Computed values

Q: What does PBEsol on HSE06 geometries give for a copper atom occupying a silicon lattice site in 4H-SiC in P63mc (4H polytype, charge -1, spin 1, on the hexagonal site of Si, about C3v symmetry, nucleus: C with 3 Si at 1.82 Å and 1 Cu at 2.00 Å, 2.0 Å from the atom with the most spin) (remark: not fully relaxed)?
A: The isotropic ¹³C hyperfine coupling constant is -2.37 MHz, the axial component b of the carbon-13 hyperfine tensor (A∥ = a + 2b) is -0.52 MHz and the Voronoi atomic spin population ρ is 0.040 electrons.

Q: What does HSE06 give for a vacancy–oxygen defect pair (V_C–O_C) in diamond (C) (charge -2, spin 1, about Cs symmetry, nucleus: C with 4 C at 1.54 to 1.55 Å, 4.42 Å from the atom with the most spin, mean of 2 alike)?
A: The isotropic ¹³C hyperfine coupling constant is 13.6 MHz, the axial component b of the carbon-13 hyperfine tensor (A∥ = a + 2b) is 1.69 MHz, the Voronoi atomic spin population ρ is 0.026 electrons, the s-orbital spin population in the atom's PAW sphere is 0.004 electrons and the p-projected spin magnetization within the atom's PAW sphere is 0.016 electrons.